## amorphous SiO2 with 4.1 OH/nm², band of the antisymmetric Si-O stretch of O bonded to two Si (the lower in wavenumber of 2 such; one mode per cell) at the reacting site after the step O-H* + O-SiH3* → (O)2SiH2* + H2 (earlier: SiH3(NiPr2) binds at O-H and loses NiPr2 as HNiPr2), cell covering 1.5 square nanometres
GGA-PBEsol results
remark: such values missed their lab check in r2SCAN+rVV10; one small patch, and a learned potential made the glass; the product may have lower forms
harmonic wavenumber: 1001 cm^-1

## diamond cubic Si (space group Fd-3m), oxygen at an interstitial site next to a substitutional selenium atom, charge +1, Cs symmetry, local vibrational mode: the highest of 2, an asymmetric Si-O-Si stretch
PBEsol at r2SCAN's lattice results
harmonic vibrational frequency (64-site supercell, single k-point): 1072 cm^-1

## alpha-Al2O3, oxygen self-interstitial next to a carbon atom occupying an aluminum lattice site, charge +1, C1 symmetry, local vibrational mode: the 2nd highest of 4, shared by the defect's C and O
r²SCAN results
remark: its lab check passed, but had no case like this
harmonic wavenumber: 1087 cm^-1
harmonic vibrational wavenumber after ¹²C → ¹³C isotopic substitution of the defect's C: 1057 cm^-1
harmonic vibrational frequency with ¹⁸O substituted for ¹⁶O at the defect O atom: 1078 cm^-1

## β-Si3N4(0001) with 6.0 NH2 and 6.0 NH per nm², band of the bend of NH bonded to two Si (the 3rd highest in wavenumber of 4 such; one mode per cell) at the reacting site after the step N-H* + Si(nPr)Cl3 → N-Si(nPr)Cl2* + HCl, 1.5 nm² cell
GGA-PBEsol results
remark: such values missed their lab check in r2SCAN+rVV10; the product may have lower forms
harmonic wavenumber: 1138 cm^-1

## hydroxylated monoclinic HfO2(-111), with 2.3 terminal OH and 2.3 bridging OH per nm², band of the bend of OH bonded to two Hf (the highest in wavenumber of 5 such; one mode per cell) at the reacting site after the step O-H* + HfCl4 → O-HfCl3* + HCl, 1.3 nm² cell
rev-vdW-DF2 results
remark: such values missed their lab check in r2SCAN+rVV10; the product may have lower forms
harmonic wavenumber: 1081 cm^-1

## beta-Ga2O3, nitrogen atom occupying an oxygen lattice site next to a lithium atom occupying a gallium lattice site, charge 0, at a 6-fold site of Ga and a 3-fold site of O, C1 symmetry, local vibrational mode: the only one, mainly a stretch of O-N
RPBE at r2SCAN's lattice results
remark: its lab check passed, but had no case like this
harmonic wavenumber: 1043 cm^-1

## zinc-blende SiGe (space group F-43m), interstitial F next to interstitial H, an ordered alloy, charge 0, C3v symmetry, local vibrational mode: the 3rd highest of 5, a bend or wag of H across its bonds to Ge and Si, 2-fold degenerate
RPBE at r2SCAN's lattice results
harmonic vibrational frequency (64-site supercell, single k-point): 429 cm^-1

## (2×1) phase of H-covered Ge(001), band of the twist of GeH2 bonded to two Ge (mixed with the wag of GeH2 bonded to two Ge; 2 modes per cell) at the reacting site before the step H* + H* → H2(g) (with both atoms from the first of two neighbouring top atoms that aren't dimerised (GeH-H and GeH-H); each site atom also has an outer H), cell covering 2.6 square nanometres
GGA-PBEsol results
intensity-weighted average harmonic wavenumber: 544 cm^-1